Calculations on ordered Sc₂S₀.₅Te₂.₅ [C2/m] with r²SCAN yield a near-Fermi-level density of states (DOS, window half-width ≈ 0.2 eV) of 0.174 states/eV per atom.
With CHGNet 0.3.0 (machine-learned potential), we obtain for BeMg₃N₂O [P4/mmm] a C44 of 49.22 GPa, a Poisson's ratio ν_H in the Hill approximation of 0.267, a longitudinal sound velocity v_l (polycrystalline) of 8.433 km/s, a polycrystalline shear wave velocity of 4.755 km/s and an elastic-constant Debye temperature T_D of 722.1 K.